InGaZnO4 (amorphous, low density, 5.24 g/cm³), O atom (neighbours Ga at 1.81 Å (which has 3 O), In at 2.15 Å (5 O), In at 2.18 Å (5 O); 2.79 Å from the defect) at an O vacancy (charge +1; the missing O was bonded to 2 Ga and 2 Zn; nearest metals Ga at 1.7 Å, Ga at 1.9 Å, Zn at 2.5 Å, Zn at 3.3 Å and Zn at 3.7 Å) | DFT (r2SCAN) (remark: a learned potential made the glass; this form is never the stable one in HSE06) | atomic s spin population ρs in the PAW sphere: 0.005 electrons | p-orbital spin population in the atom's PAW sphere: 0.055 electrons
monoclinic HfO2 [P21/c], Ta on Hf's site, in its lowest form at each charge | DD-r2SCAN (remark: not checked against measurements) | acceptor ionization energy (-/0): 5.63 eV | shift per unit pressure of the (0/-1) defect level measured from the valence band edge, ET − EV: 25 meV/GPa | pressure coefficient of the energy separation from the (0/-1) level up to the CBM: -17 meV/GPa
Si30C10O55H30 model of organosilicate glass (SiCOH) with a methyl-to-silicon ratio of 1:3, reaction Si-O + HCl → Si-Cl + H-O of one molecule with one Si-O bond, at one 1.62 Å bond picked for a low transition state, with the attacked Si bonded to 4 O, and the leaving O to 2 Si at an angle of 122° to the bond | rev-vdW-DF2 on r2SCAN+rVV10 geometries (remark: the same calculation in r2SCAN+rVV10 missed its lab check on reaction energies; the glass is a bond-switching model) | ΔEr with respect to the isolated gas molecule and the empty glass host (exothermic if < 0): 0.29 eV
initially clean Si(100)-p(2×2) (asymmetric dimers) with 0.8 HCl/nm² added, recoil ejection of Cl from the surface, kick along the outward normal to the Cl atom, which has 1 Cl-Si bond to the surface and is outermost, 1.18 nm² cell at 0 K | DFT (r2SCAN) (remark: this method missed its lab check on differences between elements' cohesive energies) | energy to remove a neutral Cl atom to infinity without relaxation: 4.11 eV
TiSi2 [#70], C54 structure, axes b < a < c, in tension along [001], other stresses relaxed | DFT (r2SCAN) (remark: past the first instability in r2SCAN) | ρv² of the slowest elastic wave at 10% elongation: -59.3 GPa | ρv² of the slowest elastic wave at 17.5% elongation: -16.1 GPa
Si0.5Ge0.5(100)-(2×1), with one H on each dimer atom, etch step (*Ge)2(*SiH)GeF + HF(g) → (*Ge)(*SiH)GeF2 + *GeH (HF breaking the Ge-Ge back bond), 1.22 nm² cell | RPBE//r2SCAN+rVV10 (remark: not checked against measurements; one random arrangement of the alloy) | E_ads of the reactant prior to reaction (more negative = stronger binding): -0.20 eV | ΔE from the separated reactants to the product: 0.35 eV
surface decomposition of TaF3* to TaF2* + F* on the Si termination of TaSi2(10-12) | rev-vdW-DF2 (remark: this method missed its lab check) | activation energy (Ea) relative to the adsorbed reactant state: 0.51 eV | transition-state level on the energy profile, with the gas-phase reactant as zero: -2.58 eV
gas-phase dissociative electron attachment e⁻ + SnMeBr3 → SnBr3⁻ + CH3 | r2SCAN-D4//ωB97X-D3(BJ) (remark: not checked against measurements) | thermodynamic threshold energy at 0 K: -1.43 eV
gas-phase CH4 activation by Ni(CO)3 through oxidative addition to yield NiH(CH3)(CO)3 | PBE0-D3(BJ)//ωB97X-D3(BJ) (remark: the same calculation in ωB97M-V missed its lab check on transition metals' reaction enthalpies; a species has a lower, rearranged form; the path may end in a higher isomer of the product) | ΔH_rxn at 298 K: 133.3 kJ mol⁻¹
H abstraction from adsorbed BHOC(CH3)(CHC(CH3)(O)), giving BOC(CH3)(CHC(CH3)(O))* + H*, on Rh(111) | harmonic transition-state theory on rev-vdW-DF2 (remark: this method missed its lab check on barriers) | log10 of the reverse rate constant in s⁻¹ at 300 °C, per site at unit coverages: 10.6
Ir [#225], unsupported (110) film with a thickness of 3 nm, made, 22 atomic layers, 300 K, current along [001] | PBEsol on rescaled r2SCAN geometries (remark: not checked against measurements) | ballistic electrical conductance per unit transverse length: 50.3 G₀/nm | area-specific ballistic conductance G_bal/A: 1.31 ×10¹⁵ S/m² | ratio of ballistic conductance per cross-sectional area to that of the bulk: 0.635 | conductivity relative to bulk at the same constant relaxation time: 0.399
Al on the Si sublattice at the Σ5 (310)[001] symmetric tilt GB of NiSi2 with the fluorite structure, substituting for Si 2.5 Å from the boundary plane, one solute atom per 0.92 nm² | DFT (r2SCAN) (remark: not checked against measurements) | solute binding energy relative to a substitutional site in bulk NiSi2, negative if bound: 0.21 eV
dissociation of adsorbed CH3N(CH2)CH2CN(CH3)CH3 into adsorbed CH3N(CH)CH2CN(CH3)CH3 and H on Co(0001) | r2SCAN+rVV10//rev-vdW-DF2 (remark: not checked against measurements) | reaction energy relative to isolated adsorbed species, without coadsorbate interactions: -0.11 eV
a free-standing (010) film of 6 cation layers cut from monoclinic (P21/c) ZrO2, 2×1 cell, bare | one-shot HSE06 on r2SCAN+rVV10 orbitals and geometries (remark: this method missed its lab check; the k-mesh can miss a band edge) | bulk-referenced ionization potential (average of the two surfaces): 8.81 eV
gas-phase reaction SiH2I2 + N2H4 → SiH2INHNH2 + HI | PW6B95-D3(BJ)//ωB97X-D3(BJ) | ΔH_rxn at 298 K: 14.6 kJ mol⁻¹
single tin solute atom on a substitutional site 4.6 Å below the (110) surface of tantalum | r2SCAN+rVV10 on rescaled rev-vdW-DF2 geometries (remark: the same calculation in rev-vdW-DF2 missed its lab check on pure metals) | formation energy of substitutional Sn on the Ta site (relative to bulk solid α-Sn and Ta): -0.42 eV
GaN [#186], V_N at the I1 basal-plane stacking fault on (0001), charge +1 | PBEsol on r2SCAN geometries (remark: not checked against measurements) | dopant segregation energy at the site closest to the fault plane, taken from the side of the polar fault with the lower dopant energy, negative values meaning segregation is favored: 0.038 eV | minimum segregation energy over sites near the planar fault, for the side of the polar fault on which the defect has the lower energy, negative if bound to the fault: 0.001 eV
the aqueous cleavage of the Si-O bond of SiF3-OSi(CH3)3 (a cluster model of a silylated oxide or low-k film) by HF2⁻, 3 further explicit waters, etchant at 1 mol/L, associative path | LC-ωPBE-D3(BJ)/SMD//B3LYP-D4 (remark: this method missed its lab check; no saddle was found, so a constrained structure stands in for it) | ΔG‡(TS1) vs. separated reactants (Si–F formation, 25 °C): 33.5 kJ mol⁻¹
gaseous Mo(SiH3O)(OH)F2 | ωB97X-D3(BJ) | net dipole moment: 1.29 D
amorphous indium gallium zinc oxide with an atomic ratio of In:Ga:Zn = 2:1:1, O atom (bonded to 2 In and 1 Ga; 2.93 Å from the defect) at interstitial H (charge -1; as H on metal; nearest metals Ga at 1.7 Å, Ga at 1.7 Å, Ga at 2.8 Å, Ga at 3.1 Å and Zn at 3.3 Å) | HSE06 on r2SCAN geometries (remark: such values missed their lab check; a learned potential made the glass; usually not the lowest form at this charge) | ¹⁷O NMR quadrupolar coupling parameter C_Q: 5.65 MHz
LaPdCd2 [Cmcm], r2SCAN structure, axes a < c < b | DFT (PBEsol) | Sharvin conductance per unit area through the (111) plane: 0.410 ×10¹⁵ S/m²
bond scission in Al(CH3)2* to give Al(CH3)* and CH3* on the NiAl(110) facet | non-spin-polarized r2SCAN+rVV10//rev-vdW-DF2 in VASP (remark: the same calculation in rev-vdW-DF2 missed its lab check; these minima needn't be the lowest) | ΔE‡_fwd relative to the local minimum adjoining the TS on the reactant side: 0.345 eV | ETS − E(local minimum just after the TS): 0.095 eV
surface decomposition of SiHCl* to SiH* + Cl* on the Si termination of CoSi2(111) | rev-vdW-DF2 (remark: this method missed its lab check; the barrier may be too low, as DFT didn't follow the whole path) | activation energy (Ea) relative to the adsorbed reactant state: 0.79 eV
the aqueous half-reaction [MoO4]²⁻ + 2 H2O + H⁺ + e⁻ ⇌ [MoO(OH)5]²⁻ | PBE0-D3(BJ)/SMD//B3LYP-D4 with no outer waters (remark: the same calculation in ωB97M-V/SMD missed its lab check; the method's mean absolute error on like measurements is 0.38 V) | standard potential E° vs. SHE: -1.11 V